crystal & space group & theory & result \\
\hline
RbBa$_{2}$SbO$_{5}$ & #71 & r²SCAN & m$_{e}$* along a 0.40 m_e; electron effective mass along c 0.47 m_e; electron mass parallel to the b-axis 0.63 m_e \\
EuAg$_{2}$GeSe$_{4}$ & #23 & r²SCAN+rVV10 & m$_{e}$* along a 0.38 m_e; electron effective mass along c 0.38 m_e; electron mass parallel to the b-axis 0.47 m_e \\
C$_{14}$H$_{18}$F$_{2}$N$_{6}$O$_{6}$ & #2 & r²SCAN+rVV10 & effective mass of electrons at an angle of 3° to [1$\bar{1}$0] 2.2 m_e; effective mass of electrons at an angle of 12° to [110] 21 m_e \\
PuSeBr & Pmmn & r²SCAN+rVV10 & electron mass parallel to the b-axis 3.1 m_e; m$_{e}$* along a 8.8 m_e \\
ordered TiI0.5Cl2.5 & Amm2 & r²SCAN+U+rVV10 & m$_{e}$* along a 4.1 m_e; electron effective mass along c 11 m_e; electron mass parallel to the b-axis 26 m_e \\
ZnNiVO$_{4}$ & #20 & r²SCAN+U & m$_{e}$* along a 49 m_e \\
Ca4TbO(BO3)3 & Cm & r²SCAN & m$_{e}$* (6° from [001]) 0.46 m_e; electron mass parallel to the b-axis 0.74 m_e; m$_{e}$* (6° from a*) 1.1 m_e \\
ReH$_{6}$Cl$_{12}$ & #2 & r²SCAN+rVV10 & electron effective mass at 3° from the a axis 3.7 m_e; m$_{e}$* (9° from [001]) 33 m_e \\
C$_{20}$H$_{25}$NO$_{5}$ & #1 & r²SCAN+rVV10 & m$_{e}$* (3° from [001]) 2.5 m_e; effective mass of electrons at an angle of 6° to the crystallographic b axis 18 m_e; m$_{e}$* (4° from a*) 34 m_e \\
CaY$_{2}$Te$_{4}$ & #10 & r²SCAN+rVV10 & electron mass parallel to the b-axis 0.25 m_e; electron effective mass along [101] 0.29 m_e; electron effective mass along [10$\bar{1}$] 2.6 m_e \\
C$_{8}$H$_{15}$F$_{3}$N$_{4}$O$_{4}$ & #4 & r²SCAN+rVV10 & electron mass parallel to the b-axis 40 m_e \\
perovskite sodium manganese trifluoride & - & r²SCAN+U & electron effective mass along c 0.54 m_e; m$_{e}$* along a 0.54 m_e; electron mass parallel to the b-axis 0.55 m_e \\
K2ZrS4 & Pbca & r²SCAN+rVV10 & electron mass parallel to the b-axis 5.0 m_e; m$_{e}$* along a 5.3 m_e; electron effective mass along c 15 m_e \\
BaZn(CN$_{2}$)$_{2}$ & #61 & r²SCAN & electron mass parallel to the b-axis 0.96 m_e; m$_{e}$* along a 1.2 m_e; electron effective mass along c 1.2 m_e \\
CaAgCuF$_{6}$ & #163 & r²SCAN & ab-plane effective electron mass 2.4 m_e \\
CsLi$_{2}$BiI$_{6}$ & #148 & r²SCAN+rVV10 & ab-plane effective electron mass 2.2 m_e; electron effective mass along c 3.6 m_e \\
huntite-type dysprosium aluminum borate & - & r²SCAN & ab-plane effective electron mass 6.7 m_e; electron effective mass along c 1.4 m_e \\
AgBr$_{2}$Cl$_{5}$ & #1 & r²SCAN+rVV10 & m$_{e}$* (21° from a*) 0.34 m_e; effective mass of electrons at an angle of 20° to [01$\bar{1}$] 3.7 m_e; effective mass of electrons at an angle of 12° to [111] 17 m_e \\
NaAg$_{2}$SbCl$_{8}$ & #2 & r²SCAN+rVV10 & effective mass of electrons at an angle of 12° to [1$\bar{1}$0] 1.2 m_e; effective mass of electrons at an angle of 3° to [11$\bar{1}$] 4.8 m_e; effective mass of electrons at an angle of 5° to [111] 5.2 m_e \\
NaCr$_{2}$MoF$_{8}$ & #12 & r²SCAN+U & electron mass parallel to the b-axis 1.2 m_e; effective electron mass at 2° to the ab-plane normal 7.2 m_e; electron effective mass at 2° from the a axis 19 m_e \\
Rb$_{4}$Mg$_{3}$Cl$_{10}$ & #139 & r²SCAN+rVV10 & ab-plane effective electron mass 0.40 m_e; electron effective mass along c 0.64 m_e \\
Li3Y3USe8 & R-3m, #166 & r²SCAN+rVV10 & ab-plane effective electron mass 5.9 m_e \\
monoclinic brownmillerite Ca$_{2}$Co$_{2}$O$_{5}$ & #13 & r²SCAN+U & electron mass parallel to the b-axis 4.5 m_e; electron effective mass at 6° from the a axis 4.6 m_e; effective electron mass at 6° to the ab-plane normal 7.7 m_e \\
MgV$_{2}$O$_{6}$ (magnesium metavanadate) & #12 & r²SCAN & electron mass parallel to the b-axis 1.7 m_e; effective mass of electrons at an angle of 18° to [101] 4.3 m_e; electron effective mass along [10$\bar{1}$] 9.7 m_e \\
ScGa$_{2}$AlS$_{6}$ & #15 & r²SCAN & effective mass of electrons at an angle of 7° to [101] 0.70 m_e; effective mass of electrons at an angle of 27° to [10$\bar{1}$] 1.4 m_e; electron mass parallel to the b-axis 2.2 m_e \\
Au$_{2}$InAsSe$_{4}$ & #1 & r²SCAN+rVV10 & electron effective mass at 7° from the a axis 0.28 m_e; m$_{e}$* (10° from [001]) 0.34 m_e; effective electron mass at 8° to the b* axis 2.2 m_e \\
EuAl$_{2}$Si$_{2}$O$_{8}$ & #147 & r²SCAN & ab-plane effective electron mass 0.46 m_e; electron effective mass along c 0.50 m_e \\
C$_{5}$H$_{5}$AgO$_{4}$ & #4 & r²SCAN+rVV10 & electron mass parallel to the b-axis 5.3 m_e; m$_{e}$* (13° from a*) 9.6 m_e; m$_{e}$* (13° from [001]) 14 m_e \\
Np$_{3}$O$_{8}$F$_{2}$ & #2 & r²SCAN+rVV10 & effective mass of electrons at an angle of 5° to [1$\bar{1}$0] 4.4 m_e; effective mass of electrons at an angle of 6° to [110] 15 m_e \\
Ba2NbWN5 & Cmc2_1, #36 & r²SCAN & m$_{e}$* along a 0.45 m_e; electron effective mass along c 4.2 m_e; electron mass parallel to the b-axis 10 m_e \\
SrGaS$_{3}$ & #2 & r²SCAN & effective mass of electrons at an angle of 31° to [1$\bar{1}$$\bar{1}$] 0.60 m_e; effective mass of electrons at an angle of 19° to [101] 1.1 m_e; effective mass of electrons at an angle of 7° to [110] 1.8 m_e \\
CsPtAtO6 & P312 & r²SCAN & ab-plane effective electron mass 6.9 m_e; electron effective mass along c 2.9 m_e \\